When MnZn$_{3}$Pt$_{12}$ (Im$\bar{3}$m, #229) is calculated with PBEsol+DMFT, the calculated E$_{g}$ is 0.0 eV.
When InAlPAs (P3m1, #156) (ε_[1$\bar{1}$00] = +1.5%, uniaxial) is calculated with r2SCAN, the CBM effective mass is 0.13 m0.
We ran PBEsol on RhNi$_{3}$Cu$_{4}$ (I4/mmm, #139) and found that its stiffness matrix element C13 is 177.2 GPa, its stiffness matrix element C33 is 248.0 GPa, its stiffness matrix element C44 is 109.2 GPa, its largest single-site spin moment (m$_{max}$) is 0.476 μ_B, its ν (Hill average) is 0.349 and its longitudinal wave velocity of the polycrystalline aggregate is 5.468 km s⁻¹.
When TiVPtS$_{6}$ (Cm, #8) is calculated with LDA, the largest single-site spin moment (m$_{max}$) is 0.863 μ_B.
We ran B3LYP on Cs$_{4}$TaSb$_{3}$N$_{8}$ (P$\bar{4}$, #81) and found that its calculated E$_{g}$ is 3.1 eV.
When ordered WSi$_{1.5}$Ge$_{0.5}$ (Amm2, #38) is calculated with AM05, the D(E) averaged from about 0.2 eV below to about 0.2 eV above E$_{F}$ is 0.105 states/eV per atom.
When ordered Sn$_{0.2}$Si$_{0.8}$C (Cm, #8) is calculated with PET-OMat-S (machine-learned potential), the mean atomic volume is 11 Å3/atom.
We ran HSE06 on CsKMg2BiSb (Aem2) and found that its mean atomic volume is 36 Å3/atom.
We ran HSE06 on LiClF6 (R-3) and found that its calculated E$_{g}$ is 4.5 eV.
We ran HSE06 on 2H-WTe$_{2}$ ([11$\bar{2}$0] axis strained by +1.5%, remaining dimensions unchanged) and found that its 50th-percentile optical transition energy is 4.036 eV.
When Sr$_{2}$Cu$_{2}$SnGe$_{3}$ (Amm2, #38) is calculated with PBEsol, the D(E) averaged from about 0.2 eV below to about 0.2 eV above E$_{F}$ is 0.346 states/eV per atom, the VRH shear modulus G is 34.75 GPa, the Hill-averaged Young's modulus is 88.24 GPa, the ν (Hill average) is 0.270, the longitudinal wave velocity of the polycrystalline aggregate is 4.207 km s⁻¹ and the polycrystalline shear wave velocity is 2.363 km s⁻¹.
We ran PET-OMat-S (machine-learned potential) on In$_{2}$Ga$_{3}$P$_{4}$Sb (R3m, #160) and found that its enthalpy of formation is -0.2 eV/atom.